Task: estimate the GGA-PBE result for a (11-20) slab of SrPbCl4 (approx. thickness: 8 Å, orientation: {110} (parent cubic basis), substitution: Ca for outermost Pb).
Answer: electron affinity 2.15 eV

Task: estimate the GGA-PBEsol result for a neutral tungsten vacancy defect (v_W) in WMoC2 [#25] (32-atom supercell, elemental reference states).
Answer: formation energy 6.65 eV

Q: What does AM05 give for a substitutional arsenic impurity at the selenium site (As_Se) in Sn4S5Se2Te [#8] (1 out of 4)?
A: The calculated gap between filled and empty levels is 0.000 eV.

Task: estimate the GGA-PBEsol result for a (11-20) slab of CoZn [#187] (thickness t = 7.7 Å).
Answer: mean distance to the nearest neighbour 2.375 Å, distance between the film's outermost nuclei 6.696 Å and shortest distance between two atoms 2.270 Å